Formula	Method	Remark	Result
Ru2Si/BAs (001) metal-semiconductor junction	r2SCAN with HSE06 band edges	this method failed a lab check: a barrier's change between two contacts on one III–V crystal; this method failed a lab check: a barrier's change between two nitrides or other such compounds on Si or Ge	electron barrier 1.41 eV; hole barrier 0.353 eV
film of Mg (0001) (P63/mmc) on SrIn2P2 (0001) (P63/mmc)	r2SCAN+rVV10 with HSE06 band edges	this method failed a lab check: a barrier's change between two metals on one substrate	electron barrier 0.724 eV; hole barrier 0.279 eV
film of AlTi4N3 (0001) (P63/mmc) on Si (111) (Fd-3m)	r2SCAN+rVV10 with HSE06 band edges	this method failed a lab check: a barrier's change between two metals on one substrate	electron barrier 0.243 eV; hole barrier 0.872 eV
film of YSi2 (10-10) (P6/mmm) on BeSe (110) (F-43m)	r2SCAN+rVV10 with HSE06 band edges	this method failed a lab check: a barrier's change between two metals on one substrate	electron barrier 1.77 eV; hole barrier 1.57 eV
Au(001) on BaO-ended BaZrO3(001) (cubic perovskite structure)	r2SCAN+rVV10 with HSE06 band edges	-	electron barrier 2.34 eV
film of Nb (110) (Im-3m) on TeO2 (101) (P41212), coincidence cell 2	r2SCAN+rVV10 with HSE06 band edges	this method failed a lab check: a barrier's change between two metals on one substrate	electron barrier 1.64 eV; hole barrier 2.49 eV
film of Sn (101) (I41/amd) on BaSiO3 (001) (P212121), coincidence cell 2	r2SCAN+rVV10 with HSE06 band edges	this method failed a lab check: a barrier's change between two metals on one substrate	electron barrier 2.57 eV; hole barrier 3.88 eV
Fm-3m Rh2P(111) on Cccm SrGa2Te4(010)	r2SCAN+rVV10 with HSE06 band edges	this method failed a lab check: a barrier's change between two metals on one substrate	electron barrier 0.0271 eV; hole barrier 0.820 eV
monolayer MoTe2 on Ti(0001)	r2SCAN+rVV10 with HSE06 band edges	this method failed a lab check: a barrier's change between two contacts, against spectra	electron barrier 0.641 eV; hole barrier 0.735 eV
interface between Cr (110) and CaSnO3 (001)	r2SCAN+rVV10 with HSE06 band edges	-	electron barrier 0.0964 eV
film of Pb (111) (Fm-3m) on CaPtF6 (01-12) (R-3)	r2SCAN+rVV10 with HSE06 band edges	this method failed a lab check: a barrier's change between two metals on one substrate	electron barrier 1.10 eV; hole barrier 3.55 eV
I41md NbP(001) on P21/c ZrO2(11-1)	r2SCAN+rVV10 with HSE06 band edges	this method failed a lab check: a barrier's change between two metals on one substrate	electron barrier 1.07 eV; hole barrier 4.13 eV
film of NbN (100) (Fm-3m) on Si3N4 (10-10) (P31c)	r2SCAN+rVV10 with HSE06 band edges	this method failed a lab check: a barrier's change between two metals on one substrate	electron barrier 3.03 eV; hole barrier 3.11 eV
Eu/BAs (110) metal-semiconductor junction	r2SCAN with HSE06 band edges	this method failed a lab check: a barrier's change between two contacts on one III–V crystal; this method failed a lab check: a barrier's change between two nitrides or other such compounds on Si or Ge	electron barrier 1.38 eV; hole barrier 0.379 eV
Y/InAlP2 (001) metal-semiconductor junction	r2SCAN with HSE06 band edges	this method failed a lab check: a barrier's change between two contacts on one III–V crystal; this method failed a lab check: a barrier's change between two nitrides or other such compounds on Si or Ge	electron barrier 0.989 eV; hole barrier 1.24 eV
film of YB12 (100) (Fm-3m) on ZnS (100) (F-43m), coincidence cell 2	r2SCAN+rVV10 with HSE06 band edges	this method failed a lab check: a barrier's change between two metals on one substrate	electron barrier 1.52 eV; hole barrier 1.88 eV
TiC/BP (110) metal-semiconductor junction	r2SCAN with HSE06 band edges	this method failed a lab check: a barrier's change between two contacts on one III–V crystal; this method failed a lab check: a barrier's change between two nitrides or other such compounds on Si or Ge	electron barrier 1.03 eV; hole barrier 0.916 eV
film of AuSn (10-11) (P63/mmc) on Na3P (0001) (P63/mmc), coincidence cell 3	r2SCAN+rVV10 with HSE06 band edges	this method failed a lab check: a barrier's change between two metals on one substrate	electron barrier 0.407 eV; hole barrier 0.750 eV
Y3Si5/SiGe (100) metal-semiconductor junction	r2SCAN with HSE06 band edges	-	electron barrier 0.432 eV; hole barrier 0.602 eV
film of Au (110) (Fm-3m) on ZnGa2O4 (110) (Fd-3m), coincidence cell 3	r2SCAN+rVV10 with HSE06 band edges	this method failed a lab check: a barrier's change between two metals on one substrate	electron barrier 1.40 eV; hole barrier 3.02 eV
film of Ti2AlC (0001) (P63/mmc) on SrSi6N8 (010) (Imm2)	r2SCAN+rVV10 with HSE06 band edges	this method failed a lab check: a barrier's change between two metals on one substrate	electron barrier 1.75 eV; hole barrier 2.69 eV
film of TiC (100) (Fm-3m) on LaOS (201) (Cmce)	r2SCAN+rVV10 with HSE06 band edges	this method failed a lab check: a barrier's change between two metals on one substrate	electron barrier 2.28 eV; hole barrier 0.230 eV
film of Pd2B (010) (Pnnm) on Ba5Sb4 (201) (Cmce), coincidence cell 3	r2SCAN+rVV10 with HSE06 band edges	this method failed a lab check: a barrier's change between two metals on one substrate	electron barrier 0.391 eV; hole barrier 0.323 eV
P63/mmc Ti(0001) on P-4m2 CdZnTe2(100) [zincblende (110)], fit 2	r2SCAN+rVV10 with HSE06 band edges	this method failed a lab check: a barrier's change between two metals on one substrate	electron barrier 0.257 eV; hole barrier 1.27 eV
film of Ta2Ni (211) (I4/mcm) on KCl (100) (Fm-3m)	r2SCAN+rVV10 with HSE06 band edges	this method failed a lab check: a barrier's change between two metals on one substrate	electron barrier 1.62 eV; hole barrier 4.97 eV
film of LaCu2 (10-11) (P6/mmm) on GaAs (110) (F-43m)	r2SCAN+rVV10 with HSE06 band edges	this method failed a lab check: a barrier's change between two metals on one substrate	electron barrier 0.728 eV; hole barrier 0.578 eV
film of Cr2AlC (0001) (P63/mmc) on HfGeO4 (001) (I41/a), coincidence cell 2	r2SCAN+rVV10 with HSE06 band edges	this method failed a lab check: a barrier's change between two metals on one substrate	electron barrier 1.92 eV; hole barrier 4.32 eV
film of TaN (100) (Fm-3m) on GaSb (100) (F-43m)	r2SCAN+rVV10 with HSE06 band edges	this method failed a lab check: a barrier's change between two metals on one substrate	electron barrier 0.626 eV; hole barrier -0.0116 eV
film of TbHg (110) (Pm-3m) on LiTa3O8 (110) (C2/c)	r2SCAN+rVV10 with HSE06 band edges	this method failed a lab check: a barrier's change between two metals on one substrate; 4f levels left out	electron barrier 0.423 eV; hole barrier 4.48 eV
P42/mnm IrO2(110) on Pmn21 Cu2ZnSiS4(110)	r2SCAN+rVV10 with HSE06 band edges	this method failed a lab check: a barrier's change between two metals on one substrate	electron barrier 1.98 eV; hole barrier 0.718 eV
single-layer MoSi2N4 on a Ni (100) electrode	r2SCAN+rVV10 with HSE06 band edges	this method failed a lab check: a barrier's change between two contacts, against spectra	electron barrier 0.00120 eV; hole barrier 2.38 eV
film of TiN (100) (Fm-3m) on Gd2O3 (110) (Ia-3)	r2SCAN+rVV10 with HSE06 band edges	this method failed a lab check: a barrier's change between two metals on one substrate; 4f levels left out	electron barrier 1.16 eV; hole barrier 4.23 eV